Calculated properties

crystal & space group & case & method & formation energy for E_F in the middle of the band gap [eV] \\
\hline
ordered BeTe0.5Se0.5 & I-42d, No. 122 & Te(i), defect formation energy minimized over growth conditions & r2SCAN with HSE06 band edges & 4.06 \\